Calculated properties

* Nb₂SnTe₆, freestanding sheet: DFT-PBEsol ⟨d_NN⟩ 2.819 Å, thickness d from the bottommost to the topmost atom 4.308 Å, a 3.455 Å, unit-cell edge length b 22.31 Å, mean radius of the first coordination shell around the tellurium site 3.067 Å
* CoAgO₂ (space group R3̄m), [0001]–[112̄0] shear strain: +1.5%: DFT-PBEsol ⟨d_NN⟩ 1.949 Å, shortest Ag–X distance (X in the first shell) 2.116 Å, longest Ag–neighbour distance in the first coordination sphere 2.116 Å